Q: What does DFT (r2SCAN) give for TaPt3 [P63/mmc] (no spin)?
A: The theoretical VBM–CBM gap is 0.0 eV.

Q: What does HSE06 fit to orders give for Fe6WO12 [#148] (transition: Néel)?
A: The paramagnetic Curie temperature θp by energy-mapping analysis with HSE06 is -576 K.

Q: What does r2SCAN+rVV10 give for AgCrVSe4 [#74]?
A: The cell volume per atom is 21 Å³/atom.

Q: What does r2SCAN+rVV10 give for Cu2CTe3 [#11]?
A: The cell volume per atom is 23 Å³/atom.

Q: What does DFT (r2SCAN) give for NaAlTe2 [#12]?
A: The magnetic moment per atom is 0.0 μB/atom.

Task: estimate the hybrid DFT (HSE06) result for ZrTa2O6(O2) [#22].
Answer: theoretical VBM–CBM gap 3.6 eV

Q: What does r2SCAN+rVV10 give for GaMoTe2 [Pnnm]?
A: The crystal density is 6.69 g/cc, the E_compound − E_competing phases is 31 meV/atom and the cohesive energy (E_coh) is 3.82 eV per atom.

Task: estimate the DFT (r2SCAN) result for Ra8C3P3 [#166].
Answer: formation enthalpy -0.5 eV per atom

Q: What does hybrid DFT (HSE06) give for In3F5 [#6]?
A: The theoretical VBM–CBM gap is 2.9 eV.

Q: What does r2SCAN+rVV10 give for Ru2WO7 [#14]?
A: The maximum magnetic moment on an individual atom is 0.92 μB, the net magnetization is 0.00 T and the energy by which FM order is favored over the best competing order is -55 meV per magnetic atom.

Task: estimate the DFT (PBEsol) result for LaFe2Si2 [#139].
Answer: crystal density 6.48 g/cc, E_compound − E_competing phases -38 meV/atom and density of states at the Fermi level 0.59 per eV per atom

Q: What does r2SCAN+rVV10 give for ZrAsF [#3]?
A: The formation enthalpy is -2.3 eV per atom.